Simulation summary

Within r2SCAN + SOC, hole transport in chalcopyrite MgSiN$_{2}$ (I-42d) is found to have a S (900 K, doping 1e+18 cm⁻³) of 878 uV/K, a S (900 K, doping 1e+19 cm⁻³) of 680 uV/K, a S (900 K, doping 1e+20 cm⁻³) of 482 uV/K and a S (900 K, doping 1e+21 cm⁻³) of 287 uV/K.